{"compound": "crystalline Re(C₅H₅)(CO)₃", "system": "hypothetical molecular crystal built by substitution into the Mn analogue's structure, P21/c, 4 f.u. per primitive cell", "method": "rev-vdW-DF2", "mean Re–C bond distance [angstrom]": 2.169, "shortest intermolecular O···H distance [angstrom]": 2.35, "shortest intermolecular C···H distance [angstrom]": 2.81, "shortest intermolecular O···C distance [angstrom]": 3.19, "shortest intermolecular Re···C distance [angstrom]": 4.18}